Simulation summary

Q: What does PBE+D3(BJ) give for I substituting for Se (site 5 of 7) in Ta2W2Se7Te (space group P3m1) (1 in 21)?
A: The substitutional energy is 0.97 eV.

Task: estimate the PBE result for the (010) CuGaSSe surface (space group Cc, no. 9) (film thickness 15.4 Å).
Answer: calculated smallest valence-to-conduction band gap at the same k-point 0.955 eV
In experiments on bulk CuGaSSe (I-42d), the optical gap is 1.92 eV (absorption).

Q: What does MS2 give for a neutral Sn vacancy (next to 4 Sn) in SnGe (space group P3m1) (32-atom cell, Sn-rich) (remark: doubtful: it includes the strain energy of another functional's geometry)?
A: The formation energy E_f is 1.11 eV.

Task: estimate the MACE-MPA-0 (machine-learned potential) result for the (010) ScNbSi2 surface (space group Pmc21, no. 26) (film thickness 10.4 Å).
Answer: specific surface energy 1.89 J/m2